When an O atom (bonded to 2 In and 1 Ga; to 1 In and 2 Ga without the defect; 3.13 Å from the defect) at an O vacancy (charge +2; the missing O was bonded to 1 In and 2 Ga; nearest metals In at 2.1 Å, Ga at 2.2 Å, Ga at 2.4 Å, Ga at 3.0 Å and Ga at 3.7 Å) in amorphous In-Ga oxide (In:Ga = 1:2) is calculated with r2SCAN (remark: not checked against measurements; a learned potential made the glass; includes a lasting rearrangement of the glass; without the cell's charged background, about 0.2 eV higher per unit of positive charge; with the core hole its sign may differ), the initial-state O 1s core-level shift (CLS) from the mean O binding energy in the defect-free film is -0.14 eV and the O 1s binding energy shift without final-state effects, relative to the same atom in the absence of the defect is -0.22 eV.

We ran r²SCAN+rVV10 on rescaled r²SCAN geometries on He migration by the interstitial mechanism in IrSi in Pnma (on the way He takes a site of Si and pushes that atom out) (remark: not checked against measurements; the barrier within one plane is at rougher settings; one hop wasn't confirmed by a DFT saddle, so a barrier may be higher) and found that its diffusion barrier in the (001) plane without zero-point correction is 1.44 eV and its diffusion barrier in the (001) plane with r2SCAN zero-point correction is 1.40 eV.

We ran r2SCAN on mode I cleavage on (111) in cubic AlP in No. 216 (cleavage between adjacent Al and P planes spaced 2.37 Å apart) and found that its bonds cut per unit area of the cleavage plane is 7.7 per nm² and its longitudinal stiffness coefficient C_nnnn along the plane normal n is 181 GPa.

We ran r²SCAN+rVV10 on the band of the antisymmetric Si-Cl stretch of Cl bonded to Si (one mode per cell) at the reacting site after the step SiHCl3(g) → SiHCl2* + Cl* (at the two atoms of one dimer (bare Si and bare Si)) on otherwise Cl-covered Si(001)-2×1 (2.4 nm² cell) (remark: the product may have lower forms) and found that its mean length of the bonds involved in the stretch is 2.036 angstrom and its longitudinal interatomic force constant (Cartesian IFC) of the bond is 15.8 eV/Å².